Calculated properties

compound & symmetry & case & theory & remark & result \\
\hline
Ga$_{4}$In$_{8}$Sb$_{5}$P$_{7}$ & C2, No. 5 & - & GGA-PBEsol & - & average volume per atom 27.0 A^3/atom \\
Ti2Ni3Si4 & P-3m1 & Ta substituting for Ti, 1 in 8 & r2SCAN+SOC & - & average DOS within approximately ±0.4 eV of the Fermi level 0.373 states/eV per atom \\
Fe$_{2}$Rh$_{2}$Pt$_{5}$ intermetallic & Fmmm, No. 69 & - & r²SCAN & - & heat of formation -0.22 eV/atom \\
rubidium indium phosphide RbInP & C2/m, No. 12 & (010)-oriented surface, d$_{slab}$ = 10.4 Å & optPBE-vdW & doubtful: it includes the strain energy of another functional's geometry & surface formation energy 0.54 J/m2 \\
tantalum ruthenium nitride Ta$_{2}$RuN$_{3}$ & P$\bar{6}$2m, No. 189 & (10$\bar{1}$0)-oriented surface, d$_{slab}$ = 13.3 Å & mBEEF & - & WF 4.73 eV \\
hafnium molybdenum germanide HfMoGe & Pnma, No. 62 & (001)-oriented surface, d$_{slab}$ = 8.3 Å & optB86b-vdW & doubtful: it includes the strain energy of another functional's geometry & surface formation energy 2.41 J/m2 \\
manganese bismuth niobium oxide MnBiNbO$_{5}$ & P1, No. 1 & Cd incorporated on the Bi sublattice (Cd$_\text{Bi}$), sublattice concentration 1/4 & r²SCAN & - & cell spin magnetic moment 1 Bohr magnetons; largest local magnetic moment (spin contribution) 4.299 Bohr magnetons \\
Hf3Ru4Fe & P4/mmm & neutral Hf-on-Ru antisite (9-fold site), 32-atom cell & GGA-PBEsol & - & average DOS within approximately ±0.4 eV of the Fermi level 0.497 states/eV per atom; spin polarisation of the electronic states near the Fermi level -12.15 %; cell spin magnetic moment 13.77 Bohr magnetons; largest local magnetic moment (spin contribution) 2.851 Bohr magnetons \\